{"compound": "ordered Sn0.75Ge0.25Te", "space_group": "Amm2", "method": "rVV10", "remark": "doubtful: it relaxed to a cell whose proportions differ from the given one's by over 8%", "mean atomic volume [Å3/atom]": 33.3}
{"compound": "Hf2Ta5NbC6", "space_group": "R3m", "system": "far pair", "method": "DFT (r2SCAN)", "cell length a [Å]": 6.326, "c [Å]": 30.79, "closest separation of the Nb atom pair [Å]": 4.995}
{"compound": "(100)-oriented ordered In0.2Al0.8P surface", "space_group": "I-4", "system": "4.4 Å thin film", "method": "hybrid DFT (HSE06)", "computed energy gap [eV]": 1.51}
{"compound": "CuSbF6 (cuprous hexafluoroantimonate)", "space_group": "P-31c", "system": "substitutional zinc on the copper site, substituted fraction x = 1/6", "method": "DFT (LDA)", "density of states within about 0.4 eV of the Fermi energy [states/eV per atom]": 0.194}
{"compound": "ordered Mg0.25Cd0.25Zn0.5O", "space_group": "Cmmm", "system": "neutral cadmium vacancy, relative to the pure elements, supercell of 32 atoms", "method": "BEEF-vdW", "remark": "doubtful: it includes the strain energy of another functional's geometry", "formation energy [eV]": 3.15}
{"compound": "Sc3SiC", "space_group": "Pm-3m", "method": "DFT-PBEsol", "density of states within about 0.4 eV of the Fermi energy [states/eV per atom]": 0.429}
{"compound": "Cu3AsS4", "space_group": "Pmn21", "system": "W substituting for As, 1 in 4", "method": "PET-OMat-S (machine-learned potential)", "substitution energy [eV]": -0.89}
{"compound": "LaBiO2Br2", "space_group": "P4mm", "method": "HSE06+D3", "onset energy of strong light absorption (abs. coeff. 10/μm) [eV]": 4.675, "R(589 nm) [%]": 15.06, "refractive index at 589 nm": 2.269, "589 nm extinction coefficient": 0.000, "refractive index at 193 nm": 2.727, "193 nm extinction coefficient": 1.278}
{"compound": "VO (vanadium(II) oxide)", "space_group": "P4/nmm", "system": "(001) surface plane, 4.5 Å thin film", "method": "DFT-PBEsol", "electron work function [eV]": 3.67}
{"compound": "(010)-oriented Pb4SnS5 surface", "space_group": "C2/m", "system": "4.1 Å thin film", "method": "DFT (r2SCAN)", "computed lowest direct band-gap energy E_dir [eV]": 1.984}
{"compound": "V2Se3SH2", "space_group": "Pm", "method": "r²SCAN+D3(BJ)", "average distance between Se and its 6 nearest neighbours [Å]": 2.505, "average distance between S and its 6 nearest neighbours [Å]": 2.408}
{"compound": "PtPd3In4", "space_group": "R-3m", "system": "neutral platinum vacancy, 32-atom supercell", "method": "DFT-PBEsol", "density of states within about 0.4 eV of the Fermi energy [states/eV per atom]": 0.387}
{"compound": "(100)-oriented ZrRhAg2 surface", "space_group": "I4/mmm", "system": "7.6 Å thin film", "method": "hybrid DFT (HSE06)", "remark": "doubtful: it includes the strain energy of another functional's geometry", "surface energy γ [J/m^2]": 1.64}
{"compound": "(100)-oriented BaPt2Al2 surface", "space_group": "P4/nmm", "system": "6.6 Å thin film", "method": "MS1", "remark": "doubtful: it includes the strain energy of another functional's geometry", "surface energy γ [J/m^2]": 0.89}
{"compound": "(010)-oriented CrIr5 surface", "space_group": "Cmmm", "system": "11.4 Å thin film", "method": "hybrid DFT (HSE06)", "computed energy gap [eV]": 0.00}
{"compound": "(100)-oriented Sc3NiC4 surface", "space_group": "Immm", "system": "6.8 Å thin film", "method": "DFT-PBEsol", "density of states within about 0.2 eV of the Fermi energy [states/eV per atom]": 0.633}